NaFeAs₂O₇ [P2₁/c]; DFT-HSE06; magnetic moment: 0.00 Bohr magnetons per atom
Y₃VCo₈ [R3̄m]; DFT-r2SCAN; magnetic moment: 0.00 Bohr magnetons per atom
La₃TeS₂ [P3̄m1]; DFT-r2SCAN; magnetic moment: 0.00 Bohr magnetons per atom
Be₁₅TlGe₁₆P₃₂ [P4̄]; DFT-r2SCAN; magnetic moment: 0.00 Bohr magnetons per atom